Computed values

1. β-osmium tetraphosphide: B3LYP absorption edge at α = 10 μm⁻¹ 3.011 eV, reflectivity R(λ = 589 nm) 34.16 %, 589 nm refractive index 3.813, imaginary refractive index (589 nm) 0.000, 193 nm refractive index 3.056, imaginary refractive index (193 nm) 3.106
2. SnGe₄C₂Si in I4̄: GGA-PBEsol absorption edge at α = 10 μm⁻¹ 1.601 eV, reflectivity R(λ = 589 nm) 46.79 %, 589 nm refractive index 4.888, imaginary refractive index (589 nm) 1.440, 193 nm refractive index 1.342, imaginary refractive index (193 nm) 2.713
3. Ag₄SnSiS₂Te₄ in Cm: MS-B86bl absorption edge at α = 10 μm⁻¹ 0.778 eV, reflectivity R(λ = 589 nm) 30.76 %, 589 nm refractive index 3.314, imaginary refractive index (589 nm) 0.732, 193 nm refractive index 1.679, imaginary refractive index (193 nm) 1.771
4. Lu₂InF₇ in Cmmm: GGA-PBEsol absorption edge at α = 10 μm⁻¹ 4.541 eV, reflectivity R(λ = 589 nm) 7.392 %, 589 nm refractive index 1.747, imaginary refractive index (589 nm) 0.000, 193 nm refractive index 1.398, imaginary refractive index (193 nm) 0.436
5. pyrite-type SnO2 in Pa-3: WC absorption edge at α = 10 μm⁻¹ 3.317 eV, reflectivity R(λ = 589 nm) 16.64 %, 589 nm refractive index 2.353, 193 nm refractive index 2.098, imaginary refractive index (193 nm) 1.118; vs expt.: SnO2 (P42/mnm): refractive index = 1.997 (at 589 nm)
6. Na₅CuAs₂ in C2/m: M06-HF absorption edge at α = 10 μm⁻¹ 5.888 eV, reflectivity R(λ = 589 nm) 12.40 %, 589 nm refractive index 2.087, imaginary refractive index (589 nm) 0.000, 193 nm refractive index 3.384, imaginary refractive index (193 nm) 1.021
7. Hf₂TiS₃Se₃ in R3: TASK absorption edge at α = 10 μm⁻¹ 1.587 eV, reflectivity R(λ = 589 nm) 35.39 %, 589 nm refractive index 3.691, imaginary refractive index (589 nm) 0.919, 193 nm refractive index 2.006, imaginary refractive index (193 nm) 1.430
8. Cu2ZnGa2Se3S2 in Cm: GGA-PBEsol absorption edge at α = 10 μm⁻¹ 1.731 eV, reflectivity R(λ = 589 nm) 31.63 %, 589 nm refractive index 3.382, imaginary refractive index (589 nm) 0.765, 193 nm refractive index 2.066, imaginary refractive index (193 nm) 2.247
9. zinc telluride in C222: GGA-PBEsol absorption edge at α = 10 μm⁻¹ 2.131 eV, reflectivity R(λ = 589 nm) 43.68 %, 589 nm refractive index 4.859, imaginary refractive index (589 nm) 0.431, 193 nm refractive index 1.044, imaginary refractive index (193 nm) 2.250; vs expt.: ZnTe (cubic, F-43m): refractive index = 2.99 (at 633 nm)
10. LiNbO3-type magnesium titanate in R3c: r2SCAN meta-GGA absorption edge at α = 10 μm⁻¹ 4.003 eV, reflectivity R(λ = 589 nm) 15.78 %, 589 nm refractive index 2.318, imaginary refractive index (589 nm) 0.000, 193 nm refractive index 2.032, imaginary refractive index (193 nm) 0.685; vs expt.: MgTiO3 (geikielite (hexagonal), R-3): refractive index = 2.19 (mean index)
11. BeAg₂SiSe₄ in I4̄: LAK absorption edge at α = 10 μm⁻¹ 3.073 eV, reflectivity R(λ = 589 nm) 22.00 %, 589 nm refractive index 2.767, imaginary refractive index (589 nm) 0.005, 193 nm refractive index 2.253, imaginary refractive index (193 nm) 1.476
12. Ag₄Cd₂SiGeS₈ in Pm: OFR2 absorption edge at α = 10 μm⁻¹ 2.787 eV, reflectivity R(λ = 589 nm) 23.10 %, 589 nm refractive index 2.833, imaginary refractive index (589 nm) 0.210, 193 nm refractive index 2.174, imaginary refractive index (193 nm) 1.627